DFT results

Task: estimate the r²SCAN result for trigonal SrCd2I6 (#164).
Answer: calculated least direct gap 3.06 eV

Task: estimate the r2SCAN+rVV10 result for trigonal Lu2TeO6 (#150).
Answer: density 8.17 g/cm³, energy above competing phases -78 meV/atom and cohesive energy 6.01 eV/atom

Q: What does the free ion's multiplets give for trigonal EuSi(PO4)2 (#147)?
A: The free f ion's effective moment at 300 K is 7.9 μB.

Task: estimate the r²SCAN result for tetragonal LuMgSn (#139).
Answer: bulk modulus 64 GPa

Task: estimate the a study of an altermagnet's splitting in HSE06 (with r2SCAN's k-mesh correction) result for tetragonal Mg4Ni2TiO8 (#139) (remark: from a coarse k-mesh).
Answer: mean altermagnetic splitting in HSE06 0.050 eV

Task: estimate the GGA-PBE result for tetragonal CsNa5O3 (#129).
Answer: volume 18 Å³ per atom

Task: estimate the r2SCAN+rVV10 result for AuOCl (R-3).
Answer: magnetic moment 0.0 μB per atom

Task: estimate the r2SCAN+U result for monoclinic K5Co2F12 (#12).
Answer: density 2.98 g/cm³ and energy above competing phases 7 meV/atom

Q: What does r²SCAN give for tetragonal Li2MnP (#129)?
A: The formation energy is -0.5 eV per atom.

Task: estimate the r²SCAN result for rhombohedral ScVWO7 (#160).
Answer: volume 21 Å³ per atom

Task: estimate the GGA-PBE result for NaFeO2 (P41212).
Answer: formation energy -1.5 eV per atom
In the lab, NaFeO2 (orthorhombic, Pna21) shows a formation enthalpy of -698.3 kJ/mol (298 K).

Task: estimate the r²SCAN result for monoclinic Sr2LaOsO6 (#14).
Answer: formation energy -2.7 eV per atom

Q: What does r2SCAN+rVV10 give for Rb2CrCl4F2 (I4/mmm)?
A: The formation energy is -2.2 eV per atom.

Task: estimate the r2SCAN+rVV10 result for rhombohedral Ge2SeI2 (#166).
Answer: volume 30 Å³ per atom

Q: What does GGA-PBEsol give for Mg3WN4 (Pmn21)?
A: The magnetic moment is 0.0 μB per atom.

Task: estimate the r2SCAN+U result for Tl3CoCl5 (I4/mcm).
Answer: density 5.52 g/cm³ and energy above competing phases -8 meV/atom